Within LDA, ordered CdSi0.5Ge0.5PBi (space group C2) is found to have a theoretical Eg of 0.00 eV.

Within HSE06+BSE, SrLu2O4 (strontium lutetium oxide) (space group Fd-3m) is found to have a RI at 589 nm (incl. excitons) of 1.955.

white tin (tin) (uniaxial strain ε = +0.5% along [001]) was studied in PET-MAD-S 1.6 (machine-learned potential) (remark: without LO-TO splitting), where its highest-frequency Γ mode without LO–TO splitting equals 116 cm^-1. In experiments on Sn (β-Sn, I41/amd), the highest zone-centre phonon is 126.6 cm⁻¹ (Γ5 mode, zero-pressure value of fit to pressure data, Raman spectroscopy).

Sr2Cu2CdO2S2 (space group I4/mmm) was studied in r²SCAN, where its cell volume per atom equals 17.1 Å^3/atom.

CrB-type scandium monosilicide (uniaxial strain ε = -1% along [010]) was studied in CHGNet 0.3.0 (machine-learned potential), where its cell volume per atom equals 18.3 Å^3/atom.

Within LDA, NbPd2Zn (space group I4/mmm) is found to have an average DOS within approximately ±0.4 eV of the Fermi level of 0.814 states/eV per atom.

Within HSE06, ordered Mg0.5Hg0.25Zn0.25Te (space group P-4m2) is found to have a theoretical minimum direct band gap of 1.811 eV and a directional harmonic mean hole mass ⟨1/mh*⟩⁻¹ of 0.309 m_0.

Within PBEsol, Co2Al2Si (space group P-3m1) is found to have a lowest optical-branch frequency at the BZ center (negative for an imaginary mode) of 229.0 cm^-1, a 300 K lattice-scattering resistivity in the basal plane of 9.761 μΩ-cm, a ρc (phonon-limited, 300 K) of 14.78 μΩ-cm, a λep of 0.223 and an electronic mean free path at T = 300 K of 9.956 nm.

Within HSE06+D3(BJ), NbWSSe3 (space group P3m1) (-0.8% biaxial strain in the (0001) plane) is found to have a theoretical Eg of 0.00 eV.

Within PBEsol, Cd6HgS6Se (space group R3m) is found to have a cell volume per atom of 25.3 Å^3/atom.

ordered Mg0.5Hg0.5S (space group Cm) was studied in r²SCAN, where its ΔHf equals -0.89 eV per atom.

CaZr2TeO8 (space group Cmmm) (+3% biaxial strain in the (001) plane) was studied in HSE06+BSE, where its lowest direct exciton binding energy equals 0.767 eV and its RI at 589 nm (incl. excitons) equals 2.074.

RuPt4 (space group I4/m) was studied in LDA, where its cell volume per atom equals 14.3 Å^3/atom.

LiZnAsO4 (space group I-4) was studied in r²SCAN, where its directional harmonic mean hole mass ⟨1/mh*⟩⁻¹ equals 3.132 m_0.

ordered Zr0.5Ti0.5NbN2 (space group Pmm2) was studied in MACE-MPA-0 (machine-learned potential), where its Hill shear modulus equals 163.9 GPa, its E_VRH equals 413.1 GPa, its ν (Hill average) equals 0.260, its longitudinal wave speed cL in a polycrystal equals 8.326 km s⁻¹, its polycrystalline transverse sound velocity equals 4.740 km s⁻¹ and its Debye temperature (elastic) equals 708.8 K.

Within PBEsol, BaTa2F6 (space group P-31m) is found to have a lowest optical-branch frequency at the BZ center (negative for an imaginary mode) of 83.61 cm^-1.

Y3PSe2 (space group P-3m1) was studied in r²SCAN, where its average DOS within approximately ±0.2 eV of the Fermi level equals 0.399 states/eV per atom, its isotropically averaged Drude plasma energy equals 5.169 eV, its free-carrier plasma energy in the ab plane equals 5.177 eV, its c-axis Drude plasma frequency equals 5.154 eV, its ⟨ρλ⟩ (orientational average) equals 15.02 10⁻¹⁶ Ω m² and its in-plane ρ0 × λ (⊥ c) equals 15.11 10⁻¹⁶ Ω m².

Within r²SCAN, KMg2Cd2P3 (space group R-3m) is found to have a cell volume per atom of 23.8 Å^3/atom.

Within PET-MAD-S 1.6 (machine-learned potential), LaCu2B2C (space group I4/mmm) is found to have a lowest optical-branch frequency at the BZ center (negative for an imaginary mode) of 123.0 cm^-1.

SrMgLa2 (space group Pmm2) was studied in MS0, where its average DOS within approximately ±0.2 eV of the Fermi level equals 1.083 states/eV per atom and its average Fermi velocity equals 2.817 10⁵ m/s.

LaBiO2S (space group P21/m) was studied in r²SCAN, where its theoretical Eg equals 2.93 eV.

Within PBEsol, Ag8CuNi (space group Cmmm) is found to have a compression modulus of 130 GPa.

TaRuCo (space group P63/mmc) was studied in r²SCAN, where its lattice parameter along the a axis equals 4.223 Å, its lattice constant c equals 5.284 Å, its crystallographic density Dx equals 13.88 g/cm3, its average distance from each atom to its closest neighbor equals 2.506 Å, its shortest center-to-vertex distance in the Co coordination polyhedron equals 2.438 Å and its distance from Co to its farthest first-shell neighbor equals 2.773 Å.

PbMg4Te3Se2 (space group C2/m) was studied in r²SCAN, where its lattice parameter along the a axis equals 13.90 Å, its cell length b equals 4.166 Å, its lattice constant c equals 10.26 Å, its crystallographic density Dx equals 5.464 g/cm3, its average distance from each atom to its closest neighbor equals 2.852 Å and its lattice parameter β (conventional cell) equals 120.2 degrees.